{"compound": "RbU(SO4)2", "space_group": "P6_3/mmc", "method": "r2SCAN+U shifted to the HSE06 gap", "onset of direct absorption at 1 per μm [eV]": 3.64, "calculated onset above band gap [eV]": 0.33, "onset of direct absorption at 10 per μm [eV]": 4.77, "direct absorption at 589 nm [per μm]": 0.00, "efficiency of an ideal solar cell 0.5 μm thick by direct absorption [%]": 0.8}